Within r2SCAN+rVV10, the reaction O(surface) + 2 HF(g) → 2 F(surface) + H2O(g) on fluorinated α-Al2O3 (0001) surface, bridging F density 15.3 nm⁻², following replacement of 0.7 O nm⁻² at 2 F per O (1.37 nm² cell) (remark: not checked against measurements; a rebuilt layer, which a real surface needn't reach) is found to have an average reaction energy from zero to this coverage of -0.13 eV.
Within rev-vdW-DF2//r2SCAN+rVV10, the reaction 1/2 H2(g) → H(surface) on clean Al(110) surface after uptake of 2.2 H atoms/nm² (0.90 nm² cell) (remark: r2SCAN+rVV10 missed its lab check) is found to have an average reaction energy from zero to this coverage of 0.07 eV and a mean reaction energy between 1.1 nm⁻² and this coverage of 0.07 eV.